substitutional F at the O site in low-density amorphous InGaZnO4 (ρ = 5.24 g/cm³) (net charge +1, twofold-coordinated fluoride, Zn–F = 2.03 Å, In–F = 2.15 Å) was studied in r²SCAN (remark: a learned potential made the glass), where its harmonic wavenumber of the highest localised defect vibration (host immobilised) equals 382 cm-1 and its Bader charge on that F atom equals -0.79 e.
F on O's site in amorphous In-Ga-Zn oxide (In:Ga:Zn = 4:2:3) (charge -1, as a fluoride ion, with two electrons trapped near it, with F bonded to In at 2.14 Å, Zn at 2.20 Å, In at 2.23 Å) was studied in r²SCAN (remark: a learned potential made the glass; in a larger cell the conduction band may take its electrons), where its harmonic wavenumber of the highest localised defect vibration (host immobilised) equals 396 cm-1 and its Bader charge on that F atom equals -0.82 e.
interstitial Cl in amorphous In-Ga-Zn oxide (In:Ga:Zn = 2:1:2) (charge -1, as a chloride ion, with Cl bonded to Zn at 2.42 Å, In at 2.62 Å, In at 2.72 Å, Zn at 2.84 Å) was studied in r²SCAN (remark: a learned potential made the glass), where its harmonic wavenumber of the highest localised defect vibration (host immobilised) equals 242 cm-1 and its Bader charge on that Cl atom equals -0.66 e.
Within r²SCAN, a single F-for-O substitution in an amorphous oxide with cation composition In:Ga:Zn = 10:1:1 (fluorine incorporated as fluoride, binding three indium atoms at 2.25, 2.29 and 2.31 Å, defect charge +1) (remark: a learned potential made the glass) is found to have a harmonic wavenumber of the highest localised defect vibration (host immobilised) of 343 cm-1 and a Bader charge on that F atom of -0.80 e.
Within r²SCAN, O-site Cl in amorphous In-Ga mixed oxide ([In]:[Ga] = 1:1) (charge +1, as a chloride ion, with Cl bonded to Ga at 2.45 Å, In at 2.52 Å, In at 2.70 Å) (remark: a learned potential made the glass) is found to have a harmonic wavenumber of the highest localised defect vibration (host immobilised) of 284 cm-1 and a Bader charge on that Cl atom of -0.63 e.
F on O's site in amorphous Ga-Zn oxide (Ga:Zn = 5:1) (charge -1, as a fluoride ion, with two electrons trapped near it, with F bonded to Ga at 1.90 Å, Ga at 1.93 Å) was studied in r²SCAN (remark: a learned potential made the glass), where its harmonic wavenumber of the highest localised defect vibration (host immobilised) equals 508 cm-1 and its Bader charge on that F atom equals -0.79 e.
Within r²SCAN, O-site F in amorphous In-Zn mixed oxide ([In]:[Zn] = 1:2) (charge state +1, fluoride ion, bond lengths F–Zn 2.08 Å, F–In 2.22 and 2.46 Å) (remark: a learned potential made the glass) is found to have a harmonic wavenumber of the highest localised defect vibration (host immobilised) of 348 cm-1 and a Bader charge on that F atom of -0.81 e.
Within r²SCAN, interstitial Cl in amorphous Ga2O3 (charge -1, as a chloride ion, with Cl bonded to Ga at 2.31 Å, Ga at 2.35 Å) (remark: a learned potential made the glass) is found to have a harmonic wavenumber of the highest localised defect vibration (host immobilised) of 267 cm-1 and a Bader charge on that Cl atom of -0.62 e.
Within r²SCAN, an interstitial H2O (molecular or as 2 OH) in a-In-Ga-Zn-O with In:Ga:Zn = 5:1:6 (charge 0, as two hydroxyls, with O bonded to Zn at 2.09 Å, In at 2.27 Å, In at 2.30 Å, and O bonded to Zn at 1.96 Å, Zn at 2.05 Å, Zn at 2.23 Å) (remark: a learned potential made the glass) is found to have a harmonic wavenumber of the highest localised defect vibration (host immobilised) of 3196 cm-1 and a mean QTAIM charge of those O atoms of -1.31 e.
Within r²SCAN, Cl on O's site in amorphous In-Ga-Zn oxide (In:Ga:Zn = 1:4:1) (charge -1, as a chloride ion, with two electrons trapped near it, with Cl bonded to Ga at 2.32 Å, In at 2.64 Å) (remark: a learned potential made the glass) is found to have a harmonic wavenumber of the highest localised defect vibration (host immobilised) of 274 cm-1 and a Bader charge on that Cl atom of -0.67 e.
Within r²SCAN, a single Cl-for-O substitution in an amorphous oxide with cation composition In:Ga:Zn = 3:2:1 (charge -1, as a chloride ion, with two electrons trapped near it, with Cl bonded to In at 2.53 Å, Ga at 2.54 Å, In at 2.57 Å, In at 2.60 Å) (remark: a learned potential made the glass) is found to have a harmonic wavenumber of the highest localised defect vibration (host immobilised) of 269 cm-1 and a Bader charge on that Cl atom of -0.62 e.
Within r²SCAN, chlorine interstitial defect in amorphous In-Ga-Zn oxide of metal composition In:Ga:Zn = 1:3:6 (charge -1, as a chloride ion, with Cl bonded to Zn at 2.37 Å, Zn at 2.38 Å) (remark: a learned potential made the glass) is found to have a harmonic wavenumber of the highest localised defect vibration (host immobilised) of 232 cm-1 and a Bader charge on that Cl atom of -0.66 e.
Within r²SCAN, interstitial Cl in amorphous In-Ga oxide (In:Ga = 1:5) (charge -1, as a chloride ion, with Cl bonded to Ga at 2.38 Å, In at 2.70 Å) (remark: a learned potential made the glass) is found to have a harmonic wavenumber of the highest localised defect vibration (host immobilised) of 270 cm-1 and a Bader charge on that Cl atom of -0.67 e.
a single Cl-for-O substitution in an amorphous oxide with cation composition In:Ga:Zn = 1:3:2 (charge -1, as a chloride ion, with two electrons trapped near it, with Cl bonded to Ga at 2.24 Å, In at 2.69 Å) was studied in r²SCAN (remark: a learned potential made the glass), where its harmonic wavenumber of the highest localised defect vibration (host immobilised) equals 307 cm-1 and its Bader charge on that Cl atom equals -0.64 e.
Within r²SCAN, O-site F in amorphous Ga-Zn mixed oxide ([Ga]:[Zn] = 1:1) (net charge +1, twofold-coordinated fluoride, Zn–F = 1.91 Å, Ga–F = 2.05 Å) (remark: a learned potential made the glass) is found to have a harmonic wavenumber of the highest localised defect vibration (host immobilised) of 428 cm-1 and a Bader charge on that F atom of -0.79 e.
a single N-for-O substitution in an amorphous oxide with cation composition In:Ga:Zn = 2:2:1 (charge -1, as a nitride ion, with N bonded to In at 2.07 Å, In at 2.12 Å, In at 2.15 Å, In at 2.26 Å) was studied in r²SCAN (remark: a learned potential made the glass), where its harmonic wavenumber of the highest localised defect vibration (host immobilised) equals 665 cm-1 and its Bader charge on that N atom equals -1.54 e.
Within r²SCAN, a single Cl-for-O substitution in an amorphous oxide with cation composition In:Ga:Zn = 2:3:1 (charge +1, as a chloride ion, with Cl bonded to Ga at 2.31 Å, Ga at 2.46 Å, In at 2.53 Å) (remark: a learned potential made the glass) is found to have a harmonic wavenumber of the highest localised defect vibration (host immobilised) of 320 cm-1 and a Bader charge on that Cl atom of -0.63 e.
O-site Cl in amorphous In-Zn mixed oxide ([In]:[Zn] = 5:1) (charge +1, as a chloride ion, with Cl bonded to Zn at 2.36 Å, In at 2.58 Å, In at 2.64 Å) was studied in r²SCAN (remark: a learned potential made the glass), where its harmonic wavenumber of the highest localised defect vibration (host immobilised) equals 264 cm-1 and its Bader charge on that Cl atom equals -0.66 e.
Within r²SCAN, F on O's site in amorphous Ga-Zn oxide (Ga:Zn = 2:1) (charge -1, as a fluoride ion, with two electrons trapped near it, with F bonded to Zn at 1.98 Å, Ga at 2.06 Å, Ga at 2.12 Å) (remark: a learned potential made the glass; the ion has left its site, so it's more like an interstitial near a neutral vacancy) is found to have a harmonic wavenumber of the highest localised defect vibration (host immobilised) of 450 cm-1 and a Bader charge on that F atom of -0.80 e.
Cl on O's site in amorphous Ga-Zn oxide (Ga:Zn = 1:5) (charge +1, as a chloride ion, with Cl bonded to Zn at 2.34 Å, Ga at 2.58 Å) was studied in r²SCAN (remark: a learned potential made the glass), where its harmonic wavenumber of the highest localised defect vibration (host immobilised) equals 250 cm-1 and its Bader charge on that Cl atom equals -0.68 e.
O-site F in amorphous In-Ga mixed oxide ([In]:[Ga] = 3:1) (net charge +1, twofold-coordinated fluoride, Ga–F = 1.98 Å, In–F = 2.15 Å) was studied in r²SCAN (remark: a learned potential made the glass), where its harmonic wavenumber of the highest localised defect vibration (host immobilised) equals 360 cm-1 and its Bader charge on that F atom equals -0.79 e.
Within r²SCAN, N on O's site in amorphous In-Zn oxide (In:Zn = 1:5) (charge -1, as a nitride ion, with N bonded to Zn at 1.91 Å, Zn at 1.97 Å, Zn at 2.03 Å, Zn at 2.15 Å, In at 2.36 Å) (remark: a learned potential made the glass; in a larger cell the conduction band may take its electrons) is found to have a harmonic wavenumber of the highest localised defect vibration (host immobilised) of 595 cm-1 and a Bader charge on that N atom of -1.50 e.
a single N-for-O substitution in an amorphous oxide with cation composition In:Ga:Zn = 1:1:4 (charge -1, as a nitride ion, with N bonded to Ga at 1.90 Å, Zn at 1.91 Å, Zn at 1.95 Å, In at 2.15 Å) was studied in r²SCAN (remark: a learned potential made the glass), where its harmonic wavenumber of the highest localised defect vibration (host immobilised) equals 684 cm-1 and its Bader charge on that N atom equals -1.56 e.
F on O's site in amorphous In-Zn oxide (In:Zn = 1:3) (charge +1, as a fluoride ion, with F bonded to Zn at 2.09 Å, In at 2.10 Å, Zn at 2.16 Å) was studied in r²SCAN (remark: a learned potential made the glass), where its harmonic wavenumber of the highest localised defect vibration (host immobilised) equals 412 cm-1 and its Bader charge on that F atom equals -0.79 e.